Formula; Symmetry; Method; Remark; Formation energy [eV/atom]
GaAlP2; C2/m; DFT (LDA); -; -0.30
Au₂PtZn; P4/mmm; DFT-PBEsol; -; -0.25
Hf₂S₅TeW; P3m1; vdW-DF3-opt2; -; -1.12
Ge₂PbSi₅; Cm; DFT-PBEsol; -; 0.15
SbTe₅; P2/m; DFT-PBEsol; -; -0.02
Ga2Al2PSbAs2; Fmm2; PET-OMat-S (machine-learned potential); -; -0.35
Pt₃S₈Zr; P3̄m1; rev-vdW-DF2; -; -0.83
AlTiZnGa; Pmmm; vdW-DF-cx; -; -0.45
Ta2MoPd; Fm-3m; DFT-PBEsol; -; -0.13
Hg₂MgTe₄Zn; P4̄m2; MS-B86bl; -; -0.43
HfIn₂Ti₅; Cmmm; PET-OMAD-S (machine-learned potential); -; -0.15
AlInSe₃; R3c; DFT (LDA); -; -0.63
GaInS₂; I4/mcm; DFT-PBEsol; -; -0.55
Au₂SrZr; P4/mmm; hybrid DFT (HSE06); -; -0.52
AgAuS₂; C2/m; HSE06+D3(BJ); -; -0.11
CaHg₄S₃Te₂; R3m; DFT (r2SCAN); -; -0.43
Hf₃PdRu₂; P4/mmm; SevenNet-l3i5 (machine-learned potential); -; -0.75
Sc3PdO; I4/mcm; r2SCAN+rVV10; doubtful: it includes the strain energy of another functional's geometry; -1.76
Br₄InK₂Na; P2/m; DFT-PBEsol; -; -1.50
GaInS3; Cmc21; MACE-MPA-0+D3(BJ) (machine-learned potential); -; -0.74
AgInS₃Zn; Cm; optB88-vdW; -; -0.68
WHfMo2S8; P-6m2; rVV10; -; -1.02
AlY₂Zn₃; Cm; DFT-PBEsol; -; -0.45
CN₂Nb₂Ti; Amm2; PET-OMat-S (machine-learned potential); -; -0.92